## WNiRu (P-6m2)
r2SCAN results
V/N: 13.2 Å^3/atom

## Cu2Ga2TaSe5 (P-1)
r2SCAN+rVV10 results
V/N: 21.6 Å^3/atom